Calculated properties

Compound & Space group & Case & Theory & Remark & Principal ⁷³Ge hyperfine value (smallest in size) [MHz] & Principal ⁷³Ge hyperfine value (middle in size) [MHz] & Principal ⁷³Ge hyperfine value (largest in size) [MHz] \\
\hline
alpha-quartz GeO2 & P3121 & Mg on Ge's site, charge -1, spin 1/2, about C2 symmetry, nucleus: Ge with 4 O at 1.73 to 1.74 Å, 4.43 Å from the atom with the most spin, mean of 2 alike & HSE06 hybrid DFT & the isotropic part lacks core polarization & 0.67 & 0.71 & 0.74 \\